First-principles data

With r2SCAN on HSE06 geometries, we obtain for Ba on Hf's site next to a vacancy of O in monoclinic HfO2 in P21/c (charge -1, spin 1/2, on the O site with 3 Hf at a mean 2.08 Å, about C1 symmetry, nucleus: O with 4 Hf at 2.07 to 2.25 Å, 5.52 Å from the atom with the most spin) a Voronoi atomic spin population ρ of 0.011 electrons.